{"formula": "tetragonal ordered GaAs0.2Sb0.8", "sg": "No. 82", "xc": "TASK", "hole conductivity effective mass (directional harmonic mean) [m₀]": 0.091}
{"formula": "triclinic NbMoWPt2Si6", "sg": "No. 1", "case": "P1-type order, 0% pairs of dissimilar atoms", "xc": "HSEsol", "remark": "doubtful: it includes the strain energy of another functional's geometry", "energy relative to the Cm ordering [meV atom⁻¹]": -3.627}
{"formula": "triclinic HfNb3In2", "sg": "No. 1", "case": "ε_biax = -2% in the (001) plane", "xc": "HSE12+SOC", "calculated bandgap [eV]": 0.00}
{"formula": "tetragonal La3Ni2S6", "sg": "No. 139", "case": "ε_biax = +2.4% in the (001) plane", "xc": "r²SCAN", "unit-cell edge length a [Å]": 4.750, "length of lattice vector c [Å]": 22.14, "calculated density [g cm⁻³]": 4.830, "nearest-neighbor distance averaged over all atoms [Å]": 2.607, "d_min(Ni–first shell) [Å]": 2.402, "longest Ni–X distance (X = first-shell neighbor) [Å]": 2.402}